Task: estimate the r²SCAN result for a Ga atom (bonded to 4 O; 2.32 Å from the defect) at interstitial H (charge -1; as H on metal; nearest metals Ga at 1.6 Å, Ga at 2.3 Å, Ga at 3.0 Å, Ga at 3.1 Å and Ga at 3.2 Å) in a-Ga2O3 (remark: such values missed their lab check; a learned potential made the glass; usually not the lowest form at this charge).
Answer: ⁷¹Ga NMR quadrupolar coupling parameter C_Q -18.1 MHz and electric-field-gradient (EFG) asymmetry η 0.87

Task: estimate the r²SCAN result for a Ga atom (bonded to 5 O; 2.99 Å from the defect) at interstitial H (charge -1; as a hydroxyl; nearest metals Ga at 2.4 Å, Zn at 2.6 Å, In at 2.8 Å, Ga at 3.0 Å and Ga at 3.1 Å) in amorphous In-Ga-Zn oxide (In:Ga:Zn = 2:3:1) (remark: such values missed their lab check; a learned potential made the glass; metals trap two of the electrons, and in HSE06 such forms are almost never as stable as charge +1; includes a lasting rearrangement of the glass).
Answer: ⁷¹Ga NMR quadrupolar coupling parameter C_Q 14.1 MHz and electric-field-gradient (EFG) asymmetry η 0.24

Q: What does r²SCAN give for a Ga atom (bonded to 4 O; 2.22 Å from the defect) at an O vacancy (charge +2; the missing O was bonded to 3 Ga; nearest metals Ga at 1.8 Å, Ga at 2.2 Å, Ga at 2.5 Å, Zn at 2.9 Å and Zn at 3.8 Å) in amorphous gallium-zinc oxide (1:1 Ga:Zn) (remark: such values missed their lab check; a learned potential made the glass; includes a lasting rearrangement of the glass)?
A: The ⁷¹Ga NMR quadrupolar coupling parameter C_Q is 30.9 MHz and the electric-field-gradient (EFG) asymmetry η is 0.39.

Q: What does LAK on r2SCAN geometries give for a Ga atom (bonded to 4 O; 3.43 Å from the defect) at an O vacancy (charge 0; the missing O was bonded to 2 Ga and 2 Zn; nearest metals Ga at 1.6 Å, Ga at 1.8 Å, Zn at 2.5 Å, Zn at 2.6 Å and Zn at 2.8 Å) in amorphous gallium-zinc oxide (2:1 Ga:Zn) (remark: such values missed their lab check; a learned potential made the glass)?
A: The ⁷¹Ga NMR quadrupolar coupling parameter C_Q is 10.5 MHz.

Q: What does HSE06 on r2SCAN geometries give for a Ga atom (neighbours O at 1.83, 1.84 and 1.93 Å; H at 1.55 Å; nearest metal Zn at 2.97 Å; 1.55 Å from the defect) at an O vacancy holding one H (charge -1; as H on metal; the missing O was bonded to 3 Ga; nearest metals Ga at 1.6 Å, Ga at 2.1 Å, Ga at 2.2 Å, Zn at 3.2 Å and Ga at 3.6 Å) in amorphous gallium-zinc oxide (5:1 Ga:Zn) (remark: such values missed their lab check; a learned potential made the glass; metals trap two of the electrons)?
A: The ⁷¹Ga NMR quadrupolar coupling parameter C_Q is -21.9 MHz and the electric-field-gradient (EFG) asymmetry η is 0.87.

Task: estimate the HSE06 on r2SCAN geometries result for a Ga atom (bonded to 4 O at 1.82 to 1.84 Å) in amorphous indium-gallium oxide (1:5 In:Ga) (defect-free, melt-quenched sample 6) (remark: such values missed their lab check; a learned potential made the glass).
Answer: ⁷¹Ga NMR quadrupolar coupling parameter C_Q -10.9 MHz

Task: estimate the r²SCAN result for a Ga atom (with a share of the trapped electrons; neighbours O at 1.94, 1.96 and 1.97 Å; nearest metal Zn at 2.61 Å; 1.34 Å from the defect) at an O vacancy (charge 0; the missing O was bonded to 2 Ga and 1 Zn; nearest metals Ga at 1.3 Å, Zn at 1.9 Å, Ga at 2.7 Å, Zn at 2.8 Å and In at 3.4 Å) in a-InGaZnO (In:Ga:Zn = 2:1:2) (remark: such values missed their lab check; a learned potential made the glass; includes a lasting rearrangement of the glass).
Answer: ⁷¹Ga NMR quadrupolar coupling parameter C_Q -22.6 MHz and electric-field-gradient (EFG) asymmetry η 0.13

Q: What does HSE06 on r2SCAN geometries give for a Ga atom (bonded to 4 O; 3.41 Å from the defect) at an O vacancy holding one H (charge -1; as H on metal; the missing O was bonded to 1 In, 1 Ga and 1 Zn; nearest metals Zn at 2.2 Å, Ga at 2.2 Å, In at 2.5 Å, Ga at 2.8 Å and Zn at 3.1 Å) in a-InGaZnO (In:Ga:Zn = 1:4:1) (remark: such values missed their lab check; a learned potential made the glass; it may ionize in a larger cell; metals trap two of the electrons, and in HSE06 such forms are almost never as stable as charge +1)?
A: The ⁷¹Ga NMR quadrupolar coupling parameter C_Q is -17.3 MHz.